DFT results

AgCu3 (Pmmn) | PET-OMAD-S (machine-learned potential) | volume 12.7 Å³ per atom
Cu$_{8}$Ta (I4/mmm, No. 139), using the TaCo$_{8}$ cell parameters | MS-PBEl | density of states within about 0.2 eV of the Fermi level 0.526 states/eV per atom
Zn$_{3}$SeTe$_{2}$ (Cc, No. 9) | PET-MAD-S 1.6 (machine-learned potential) | volume 26.5 Å³ per atom
SnSe (stannous selenide), 2D sheet | DFT (PBEsol) (remark: without LO-TO splitting) | top optical phonon 199 cm⁻¹
Cu$_{3}$Co$_{5}$ (R$\bar{3}$m, No. 166) | PBEsol+DMFT | largest lasting moment of a d shell in the paramagnet 1.045 μB | largest instantaneous moment of a d shell 1.650 μB | mass enhancement of the quasiparticles 2.591
C$_{5}$H$_{4}$N$_{2}$O$_{3}$S$_{2}$ (P$\bar{1}$, No. 2), biaxially strained by -3.6% in the (001) plane, cell otherwise fixed | HSE06+D3(BJ) (remark: doubtful) | hole mass (harmonic mean over directions) 1.615 m_e
Pb$_{4}$H$_{6}$Cl$_{10}$Si$_{4}$ (P$\bar{1}$, No. 2) | HSEsol | computed smallest direct gap 3.162 eV
PtNiNb (Pma2, No. 28), using the NbCuNi cell parameters | HISS | computed band gap 0.00 eV